First-principles data

Task: estimate the DFT (PBEsol) result for indium-doped ZrO2 in the polar Pca2_1 phase, In on 6.25% of cation sites with compensating V_O on 1.56% of O sites ((001) film at -2% biaxial strain, one quasi-random Zr30In2O63 cell, uniform polarization reversal through the tetragonal structure) (remark: the same calculation in r2SCAN+rVV10 missed its lab check; real films switch at far lower fields).
Answer: intrinsic coercive field from the path's steepest slope (forward) 7.9 MV/cm and intrinsic coercive field from the path's steepest slope (backward) 8.8 MV/cm

Q: What does r²SCAN+rVV10 give for wurtzite-structure GaN containing 25 at.% strontium and 25 at.% hafnium relative to total cations (stress-free, one quasi-random Ga24Sr12Hf12N48 cell, uniform polarization reversal through the layered hexagonal structure) (remark: this method missed its lab check; real films switch at far lower fields)?
A: The intrinsic coercive field from the path's steepest slope (forward) is 28.9 MV/cm and the intrinsic coercive field from the path's steepest slope (backward) is 21.8 MV/cm.

Q: What does DFT (PBEsol) give for Pca21 HfO2 with N replacing 3.12% of the anions and H replacing 3.12% of the anions (stress-free, Hf32O60N2H2 cell, uniform polarization reversal with the polar and spacer layers swapping roles) (remark: the same calculation in r2SCAN+rVV10 missed its lab check; another path to the same state is lower; real films switch at far lower fields)?
A: The intrinsic coercive field from the path's steepest slope (forward) is 18.9 MV/cm and the intrinsic coercive field from the path's steepest slope (backward) is 13.8 MV/cm.

Q: What does r²SCAN+rVV10 give for scandium-doped HfO2 in the polar Pca2_1 phase, Sc on 6.25% of cation sites with compensating V_O on 1.56% of O sites ((001) film at -2% biaxial strain, one quasi-random Hf30Sc2O63 cell, uniform polarization reversal through the tetragonal structure) (remark: this method missed its lab check; real films switch at far lower fields)?
A: The intrinsic coercive field from the path's steepest slope (forward) is 16.2 MV/cm and the intrinsic coercive field from the path's steepest slope (backward) is 15.5 MV/cm.

Task: estimate the DFT (PBEsol) result for wurtzite ZnO doped with 8.33% Ca on the cation sites ((0001) film at +3% biaxial strain, one quasi-random Zn44Ca4O48 cell, uniform polarization reversal through the layered hexagonal structure) (remark: the same calculation in r2SCAN+rVV10 missed its lab check; real films switch at far lower fields).
Answer: intrinsic coercive field from the path's steepest slope (forward) 14.0 MV/cm and intrinsic coercive field from the path's steepest slope (backward) 14.0 MV/cm

Q: What does DFT (PBEsol) give for Pca21 HfO2 with N replacing 3.12% of the anions and F replacing 3.12% of the anions (stress-free, Hf32O60N2F2 cell, uniform polarization reversal through the tetragonal structure) (remark: the same calculation in r2SCAN+rVV10 missed its lab check; the tetragonal structure is distorted; real films switch at far lower fields)?
A: The intrinsic coercive field from the path's steepest slope (forward) is 20.6 MV/cm and the intrinsic coercive field from the path's steepest slope (backward) is 20.6 MV/cm.

Q: What does r²SCAN+rVV10 give for wurtzite-structure AlN containing 8.33 at.% zinc and 8.33 at.% hafnium relative to total cations ((0001) film at -3% biaxial strain, one quasi-random Al40Zn4Hf4N48 cell, uniform polarization reversal through the layered hexagonal structure) (remark: this method missed its lab check; real films switch at far lower fields)?
A: The intrinsic coercive field from the path's steepest slope (forward) is 47.5 MV/cm and the intrinsic coercive field from the path's steepest slope (backward) is 46.8 MV/cm.

Task: estimate the r²SCAN+rVV10 result for polar orthorhombic (Pca21) HfO2 with Sr on 3.12% of the cation sites and Ta on 6.25% of the cation sites (stress-free, one quasi-random Hf29Ta2SrO64 cell, uniform polarization reversal through the tetragonal structure) (remark: this method missed its lab check; real films switch at far lower fields).
Answer: intrinsic coercive field from the path's steepest slope (forward) 16.0 MV/cm and intrinsic coercive field from the path's steepest slope (backward) 16.0 MV/cm

Q: What does DFT-LDA give for wurtzite-structure GaN containing 8.33 at.% magnesium and 8.33 at.% silicon relative to total cations ((0001) film at -2% biaxial strain, one quasi-random Ga40Mg4Si4N48 cell, uniform polarization reversal through the layered hexagonal structure) (remark: the same calculation in r2SCAN+rVV10 missed its lab check; real films switch at far lower fields)?
A: The intrinsic coercive field from the path's steepest slope (forward) is 52.3 MV/cm and the intrinsic coercive field from the path's steepest slope (backward) is 51.7 MV/cm.

Task: estimate the r2SCAN meta-GGA result for polar orthorhombic (Pca21) ZrO2 with La on 6.25% of the cation sites and Nb on 6.25% of the cation sites ((001) film at +2% biaxial strain, one quasi-random Zr28La2Nb2O64 cell, uniform polarization reversal with the polar and spacer layers swapping roles) (remark: the same calculation in r2SCAN+rVV10 missed its lab check; real films switch at far lower fields).
Answer: intrinsic coercive field from the path's steepest slope (forward) 16.1 MV/cm and intrinsic coercive field from the path's steepest slope (backward) 20.3 MV/cm

Task: estimate the DFT-LDA result for magnesium-doped HfO2 in the polar Pca2_1 phase, Mg on 6.25% of cation sites with compensating V_O on 3.12% of O sites ((111) film at 0% biaxial strain, one quasi-random Hf30Mg2O62 cell, uniform polarization reversal through the tetragonal structure) (remark: the same calculation in r2SCAN+rVV10 missed its lab check; the tetragonal structure is distorted; real films switch at far lower fields).
Answer: intrinsic coercive field from the path's steepest slope (forward) 13.5 MV/cm and intrinsic coercive field from the path's steepest slope (backward) 11.8 MV/cm

Q: What does DFT (PBEsol) give for wurtzite ZnO doped with 25% Be on the cation sites ((0001) film at 0% biaxial strain, one quasi-random Zn36Be12O48 cell, uniform polarization reversal through the layered hexagonal structure) (remark: the same calculation in r2SCAN+rVV10 missed its lab check; real films switch at far lower fields)?
A: The intrinsic coercive field from the path's steepest slope (forward) is 29.5 MV/cm and the intrinsic coercive field from the path's steepest slope (backward) is 31.1 MV/cm.